| Formula | Symmetry | System | Functional | Remark | Result |
|---|---|---|---|---|---|
| Cd3BeTe4 | I-42m, no. 121 | light: lamp, lifetime: 1, gap: HSE06, bands: semilocal | a photovoltaic cell's simulation (drift-diffusion, with HSE06's gap and AMSET on r2SCAN's bands) | - | cell efficiency under the lamp 30.4 %; open-circuit voltage under the lamp 0.86 V; short-circuit current per watt under the lamp 450 mA/W; fill factor under the lamp 79 % |
| HgZn4Se5 | P21 | - | a photovoltaic cell's simulation (drift-diffusion, with HSE06's gap and AMSET on r2SCAN's bands) | - | cell efficiency under the lamp 30.9 %; fill factor under the lamp 78 %; short-circuit current per watt under the lamp 448 mA/W; open-circuit voltage under the lamp 0.88 V |
| Ga2AlAs3 | Imm2 | light: lamp, lifetime: 1, gap: HSE06, bands: semilocal | a photovoltaic cell's simulation (drift-diffusion, with HSE06's gap and AMSET on r2SCAN's bands) | - | cell efficiency under the lamp 31.1 %; open-circuit voltage under the lamp 0.86 V; short-circuit current per watt under the lamp 458 mA/W; fill factor under the lamp 79 % |
| Zn3TeSe2 | I-4m2, no. 119 | light: lamp, lifetime: 1, gap: HSE06, bands: semilocal | a photovoltaic cell's simulation (drift-diffusion, with HSE06's gap and AMSET on r2SCAN's bands) | - | cell efficiency under the lamp 23.9 %; open-circuit voltage under the lamp 0.99 V; short-circuit current per watt under the lamp 305 mA/W; fill factor under the lamp 79 % |
| Zn2AsI | I-42d, no. 122 | light: lamp, lifetime: 1, gap: HSE06, bands: semilocal, shift: -0.2 | a photovoltaic cell's simulation (drift-diffusion from r2SCAN and HSE06, with an input set by hand) | with an input set by hand | cell efficiency under the lamp 30.2 %; open-circuit voltage under the lamp 0.90 V; short-circuit current per watt under the lamp 432 mA/W; fill factor under the lamp 78 % |
| CdAlSiAs3 | C222_1, no. 20 | light: lamp, lifetime: 1, gap: HSE06, bands: semilocal | a photovoltaic cell's simulation (drift-diffusion, with HSE06's gap and AMSET on r2SCAN's bands) | - | cell efficiency under the lamp 30.0 %; open-circuit voltage under the lamp 0.83 V; short-circuit current per watt under the lamp 461 mA/W; fill factor under the lamp 78 % |
| PbMg2O4 | Pmma, no. 51 | light: lamp, lifetime: 1, gap: HSE06, bands: semilocal | a photovoltaic cell's simulation (drift-diffusion, with HSE06's gap and AMSET on r2SCAN's bands) | - | cell efficiency under the lamp 21.8 %; open-circuit voltage under the lamp 0.79 V; short-circuit current per watt under the lamp 371 mA/W; fill factor under the lamp 74 % |
| LiCdZnInTe4 | I-4, no. 82 | light: lamp, lifetime: 1, gap: HSE06, bands: semilocal | a photovoltaic cell's simulation (drift-diffusion, with HSE06's gap and AMSET on r2SCAN's bands) | - | cell efficiency under the lamp 28.3 %; open-circuit voltage under the lamp 0.89 V; short-circuit current per watt under the lamp 402 mA/W; fill factor under the lamp 79 % |
| CdZn2TeSe2 | Cc, no. 9 | - | a photovoltaic cell's simulation (drift-diffusion, with HSE06's gap and AMSET on r2SCAN's bands) | - | cell efficiency under the lamp 25.1 %; fill factor under the lamp 80 %; short-circuit current per watt under the lamp 324 mA/W; open-circuit voltage under the lamp 0.97 V |